First-principles data

DFT-HSE06 gives orthorhombic KHg2(SO3)Cl3 (Cmc2_1, orthorhombic) a calculated band gap Eg of 3.92 eV. DFT-PBE gives LiSiBO4 (I-4) an incompressibility of 87 GPa.